theta-TaN [P$\bar{6}$m2], ε = +2.25% along [1$\bar{1}$00], all other strain components zero; DFT (PBEsol); density of states within about 0.2 eV of the Fermi energy 0.032 states/eV per atom; strain energy 10.76 meV per atom; uniaxial tensile stress (negative in compression) 14.18 GPa
alpha-Zr [P6$_3$/mmc]; DFT (PBEsol); density of states within about 0.2 eV of the Fermi energy 1.014 states/eV per atom; ⟨v$_F$⟩ 2.938 10⁵ m/s; Drude plasma energy ħω_p averaged over directions 4.134 eV; basal-plane Drude plasma energy ħω_p 3.938 eV; bare c-axis plasma frequency ω$_p$,c 4.500 eV; ρ$_{0λ}$ averaged over transport directions 12.40 10⁻¹⁶ Ω m²
Heusler LuNi$_2$Sn; DFT (PBEsol); density of states within about 0.2 eV of the Fermi energy 0.638 states/eV per atom; ⟨v$_F$⟩ 3.986 10⁵ m/s; arithmetic mean of the Voigt and Reuss shear moduli 47.63 GPa; Hill-averaged Young's modulus 127.8 GPa; C$_{11}$ 186.9 GPa; C$_{12}$ 107.9 GPa
δ′-LiAl$_3$, in the ScAl$_3$ lattice; revTPSS; density of states within about 0.2 eV of the Fermi energy 0.334 states/eV per atom; ⟨v$_F$⟩ 11.52 10⁵ m/s
Mo$_3$TiN$_4$ [Pm$\bar{3}$m], in the Hf$_3$TiN$_4$ lattice; vdW-DF-cx (remark: doubtful); density of states within about 0.2 eV of the Fermi energy 0.866 states/eV per atom
WMo$_3$ [P4/mmm]; DFT (PBEsol) (remark: doubtful); density of states within about 0.2 eV of the Fermi energy 0.513 states/eV per atom; ⟨v$_F$⟩ 4.882 10⁵ m/s
LuCu2Si2 [I4/mmm]; DFT (PBE); density of states within about 0.2 eV of the Fermi energy 0.197 states/eV per atom
AuIn2 [Fm-3m], +1.6% biaxial strain in the (001) plane; DFT-LDA; density of states within about 0.2 eV of the Fermi energy 0.344 states/eV per atom; ⟨v$_F$⟩ 11.46 10⁵ m/s
NaTl-type LiGa, ε$_{biax}$ = -2% in the (001) plane; DFT (PBE) (remark: doubtful); density of states within about 0.2 eV of the Fermi energy 0.161 states/eV per atom
α-Ta; DFT (PBE); density of states within about 0.2 eV of the Fermi energy 1.349 states/eV per atom; ⟨v$_F$⟩ 5.874 10⁵ m/s
LiTiO$_2$ [P$\bar{3}$m1]; r2SCAN meta-GGA; density of states within about 0.2 eV of the Fermi energy 0.356 states/eV per atom; ⟨v$_F$⟩ 4.273 10⁵ m/s
L12 ScAl3 [Pm-3m], +1.6% biaxial strain in the (111) plane; WC; density of states within about 0.2 eV of the Fermi energy 0.341 states/eV per atom; ⟨v$_F$⟩ 6.860 10⁵ m/s